DFT results

According to DFT (r2SCAN), tetragonal intermetallic SrYPd2 [P4/mmm] has a reflectance at 450 nm of 40 %, a reflectance at 550 nm of 57 %, a reflectance at 633 nm of 59 % and a reflectance at 650 nm of 59 %.